When the reaction O-H* + Ir(MeCp)(chd) → O-Ir(chd)* + MeCpH (first ligand exchange; chd = 1,3-cyclohexadiene) on α-cristobalite SiO2(101) with single silanols (one OH per surface Si) at 4.9 per nm² (1.63 nm² surface cell) is calculated with ωB97M-V//r2SCAN+rVV10 (remark: not checked against measurements), the adsorption energy before reaction (negative if bound) is -0.97 eV, the reaction energy (from the separated reactants to the separated products) is 1.69 eV, the reaction energy (from the separated reactants to the separated products, at the best site found) is 1.31 eV, the reaction energy (from the separated reactants to the adsorbed products, before desorption) is 0.16 eV and the desorption energy of the gaseous product is 1.53 eV. We ran r2SCAN + a Boltzmann size-effect model on Pd5AgP (P4/mmm, #123) (monocrystalline with (101) top facet, current flow along [010], zero surface specularity) (remark: not checked against measurements; its bulk resistivity comes from a calculation that missed its lab check) and found that its thin-film resistivity at 295 K (5 nm thick) is 20.3 μΩ cm, its thin-film resistivity at 295 K (10 nm thick) is 14.7 μΩ cm and its thin-film resistivity at 295 K (20 nm thick) is 11.8 μΩ cm. When the Σ49 (9-14)[11-2] symmetric tilt grain boundary in fcc Cu is calculated with r2SCAN + Landauer transport (remark: this method missed its lab check), the specific resistance is 0.153 fΩ m², the mean electron reflection probability is 15.0 % and the Landauer conductance per area is 0.9786 ×10¹⁵ S/m². We ran r²SCAN on an interstitial tantalum atom (Ta_i) in ordered Sc0.125Al0.875N (Cm, #8) (alloy with an ordered atomic arrangement) and found that its distance from the Ta atom to its nearest neighbour, N (charge +5) is 1.90 Å, its distance from the Ta atom to its nearest neighbour, N (charge +4) is 1.98 Å, its distance from the Ta atom to its nearest neighbour, N (charge +3) is 2.08 Å, its distance from the Ta atom to its nearest neighbour, N (charge 0) is 2.26 Å and its distance from the Ta atom to its nearest neighbour, N (charge -2) is 2.12 Å. When an interstitial carbon atom (C_i) in TiAl3 (I4/mmm, #139) (lowest-energy site, C coordinated by 4 Al and 2 Ti, C referenced to diamond) is calculated with PBEsol on rescaled r2SCAN geometries (remark: not checked against measurements), the solution energy (without zero-point energy) is 0.42 eV. When the gas-phase abstraction Ru(cymene)(tmm) + OH → Ru(cyclo[C(CH(CH3)2)CHCHC(CH2)CHCH])(tmm) + H2O (cymene: p-cymene, tmm: trimethylenemethane) is calculated with r2SCAN-D4//ωB97X-D3(BJ) (remark: the same calculation in ωB97M-V missed its lab check on transition metals' reaction enthalpies), the reaction enthalpy at 298 K is -121.7 kJ/mol. When an O atom (bonded to 2 Ga and 1 Zn; 3.58 Å from the defect) at an O vacancy (charge +2; the missing O was bonded to 3 In and 1 Zn; nearest metals In at 1.8 Å, Zn at 2.2 Å, In at 2.4 Å, In at 2.6 Å and Zn at 3.3 Å) in amorphous phase of InGaZnO4 (270 K/ps quench) is calculated with LAK on r2SCAN geometries (remark: such values missed their lab check; a learned potential made the glass; includes a lasting rearrangement of the glass), the quadrupole coupling C_Q of ¹⁷O is 4.64 MHz. When a two-dimensional GeS monolayer with the SnS-type lattice (biaxial strain ε = -2%, zero polar displacement, lattice fixed to that of the polar phase) is calculated with r2SCAN+rVV10 (remark: not checked against measurements; the gap closes away from the polar form, so it's sensitive to the k-mesh), the energy relative to the polar form is 776.75 meV per 4-atom cell. When a Ga atom (bonded to 4 O at 1.82 to 1.86 Å) (the lower in coupling of 2 such) in Ga-Zn-O in the amorphous phase (Ga:Zn at. ratio 5:1) (defect-free, melt-quenched sample 2) is calculated with HSE06 on r2SCAN geometries (remark: such values missed their lab check; a learned potential made the glass; the sign means little, as η is near 1), the quadrupole coupling C_Q of ⁷¹Ga is -14.4 MHz. When the reaction La* + F* + H2(g) → LaH* + HF(g) at a top La atom (originally bonded to 9 F) on LaF3(0001) slab (1.33 nm² surface cell) is calculated with HSE06-D3(BJ)//r2SCAN+rVV10 (remark: not checked against measurements), the reaction energy of the ligand's uptake is 2.00 eV. We ran CCSD(T)//ωB97X-D3(BJ) on the gas-phase reaction e + MoBr → Mo⁺ + Br + 2e (remark: not checked against measurements; includes a large, rough spin-orbit shift) and found that its thermochemical threshold energy at 0 K is 10.24 eV. When the reaction Co(tmeda)(C2H4)Cl* → Co(tmeda)Cl* + C2H4* on Al/Co-terminated CoAl(110) (tmeda: tetramethylethylenediamine) is calculated with harmonic transition-state theory on optB88-vdW//rev-vdW-DF2 (remark: the same calculation in rev-vdW-DF2 missed its lab check on barriers; a pose with a barely broken bond is lower), the log10 of the forward rate constant in s⁻¹ (200 °C) is 7.8, the log10 of the forward rate constant in s⁻¹ (300 °C) is 8.9 and the log10 of the forward rate constant in s⁻¹ (400 °C) is 9.7. We ran HSE on the nitrogen–vacancy pair (v_Si–N_Si) in diamond cubic Si (Fd-3m, #227) (total spin moment of 0 μB in the +1 charge state and 1 μB in the 0 charge state) (remark: such barriers missed their lab check, and real ones can be far lower) and found that its Marcus capture barrier (hole capture at charge 0) is 0.00 eV. We ran rev-vdW-DF2 on scission of surface-bound CF3C(O)2CHC(CF3)O into surface-bound CHC(CF3)O and CF3C(O)O on Ir(211) and found that its C-C distance in the transition state (breaking bond) is 2.01 Å, its magnitude of the transition state's imaginary frequency (rigid slab) is 372 cm-1, its net Bader charge on the adsorbate in the transition state is -1.20 e and its zero-point correction to the forward barrier is -0.02 eV. When V_O near the Al2O3/4H-SiC(0001) interface (5.3 Å deep in a-Al2O3 on C-face 4H-SiC (000-1), interface 2, 3 Al neighbours) is calculated with HISS (remark: one site in one model; not converged with the cell's size; a lower structure may be missing; the same calculation in HSE06 missed its lab check), the transition level above valence band of 4H-SiC (+2/0) is 2.55 eV. We ran r2SCAN+rVV10 on rescaled r2SCAN geometries on fluorine trapped by the titanium vacancy in Ti2N (P4_2/mnm, #136) (remark: not checked against measurements) and found that its log10 of the vacancies per host atom needed to trap half of the F (100 °C) is -18.2, its log10 of the vacancies per host atom needed to trap half of the F (400 °C) is -10.3 and its log10 of the vacancies per host atom needed to trap half of the F (800 °C) is -6.6.